DFT results

| formula | space group | case | functional | remark | result |
|---|---|---|---|---|---|
| SrPd2Au4 intermetallic | I4/mmm | - | GGA-PBEsol | - | lowest zone-centre optic mode frequency (negative when imaginary) 47.78 cm-1; phonon-induced electrical resistivity parallel to the basal plane at 300 K 9.812 uOhm cm; ρ_c (phonon-limited, 300 K) 20.54 uOhm cm; electron-phonon interaction constant lambda 0.158; electron mean free path at 300 K 19.72 nm |
| calcium lead iodide (Ca2PbI6) | C2/m | - | vdW-DF2 | - | lowest zone-centre optic mode frequency (negative when imaginary) 23.35 cm-1 |
| hcp Hf | P63/mmc | -1% biaxial strain in the (10-10) plane | HSE | - | lowest zone-centre optic mode frequency (negative when imaginary) 74.52 cm-1 |
| gray Se | - | +1.5% uniaxial strain along [1-100], other dimensions held | optB88-vdW | doubtful: it relaxed to a cell whose proportions differ from the given one's by over 8% | lowest zone-centre optic mode frequency (negative when imaginary) 111.8 cm-1 |
| NiAs-type BaO | - | -1% biaxial strain in the (10-10) plane | AM05 | - | lowest zone-centre optic mode frequency (negative when imaginary) 85.28 cm-1 |
| calcium cobalt platinum nitride (Ca2CoPtN) | P4/mmm | - | HSE | - | lowest zone-centre optic mode frequency (negative when imaginary) 47.44 cm-1 |
| GeSi2Sn | Cm | -1.5% uniaxial strain along [010], other dimensions held | r²SCAN | - | lowest zone-centre optic mode frequency (negative when imaginary) 25.77 cm-1 |
| K2AlO2F | P-3m1 | on the lattice of K2RhO2F | GGA-PBEsol | - | lowest zone-centre optic mode frequency (negative when imaginary) 103.0 cm-1 |